1. cubic aluminum trifluoride, Hᵢ× center, Al-rich limit, 32-atom supercell: LDA energy of formation 2.2 eV
2. Zr₄CN₃ in Pmmm, Va_{N}× center (site 1 of 2), 32-atom simulation cell, with respect to the elemental phases: MACE-MPA-0 (machine-learned potential) energy of formation 3.2 eV
3. GeSi3O8 in Pmmm, neutral O vacancy (site 4 of 4), 36-atom cell, from the pure elements: SevenNet-0 (machine-learned potential) energy of formation 6.8 eV
4. HfSn₃S₈ in R3̄m, Va_{S}× center (next to 3 Sn), 24-atom simulation cell, with respect to the elemental phases: MACE-MPA-0 (machine-learned potential) energy of formation 1.2 eV
5. Hf₃ZrTi₂N₆ in P1̄, Ti_{Hf}× center (site 1 of 2), 24-atom simulation cell, with respect to the elemental phases: r2SCAN+SOC (remark: doubtful: it includes the strain energy of another functional's geometry) energy of formation 0.0 eV
6. In₂Ga₄P₃Sb₃ in Pmm2, Va_{Ga}× center (next to 4 P), 24-atom simulation cell, with respect to the elemental phases: PBE (remark: doubtful: it includes the strain energy of another functional's geometry) energy of formation 2.9 eV
7. CdSiH6 in R-3, neutral Cd vacancy, 32-atom cell, from the pure elements: PBEsol (remark: doubtful: it includes the strain energy of another functional's geometry) energy of formation 1.7 eV
8. Bi₄Se₃Te₃ in Cm, Te_{Bi}× center (site 3 of 4), 30-atom simulation cell, with respect to the elemental phases: LDA (remark: doubtful: it includes the strain energy of another functional's geometry) energy of formation 1.2 eV
9. MoSeTe, Se_{Mo}× center in a sheet, 36-atom simulation cell, with respect to the elemental phases: PBE energy of formation 4.2 eV
10. cubic boron arsenide, Va_{B}× center, B-rich limit, 54-atom supercell: SevenNet-0+D3(BJ) (machine-learned potential) energy of formation 0.7 eV
11. PbMgSeTe in R3m, neutral Te-on-Mg antisite, 28-atom cell, from the pure elements: PET-OMat-S (machine-learned potential) energy of formation 2.9 eV
12. In2Ga2S2TeSe in P31m, neutral S-on-In antisite (next to 1 In, 1 Se and 2 Te), 24-atom cell, from the pure elements: PET-OMat-S (machine-learned potential) (remark: doubtful: it includes the strain energy of another functional's geometry) energy of formation 1.2 eV
13. CuO (copper(II) oxide) in P4₂/mmc, Va_{Cu}× center, O-rich limit, 32-atom supercell: SevenNet-0 (machine-learned potential) energy of formation 0.1 eV
14. WVS₄ in P6̄m2, neutral vanadium-on-tungsten antisite defect, 24-atom simulation cell, with respect to the elemental phases: PBE+D3(BJ) energy of formation 0.0 eV
15. ScBiO₂S in P6̄m2, Va_{O}× center (4-fold site), 30-atom simulation cell, with respect to the elemental phases: MACE-MPA-0 (machine-learned potential) energy of formation 3.7 eV
16. HfSnS4 in P3m1, neutral S vacancy (site 1 of 4), 24-atom cell, from the pure elements: LDA (remark: doubtful: it includes the strain energy of another functional's geometry) energy of formation 1.9 eV